| formula | symmetry | theory | remark | formation energy from the elements [eV/atom] |
|---|---|---|---|---|
| TiMnCu₂S₂Se₂ | Fmm2 | MS0 | not the ground state; doubtful: it includes the strain energy of another functional's geometry | -0.7 |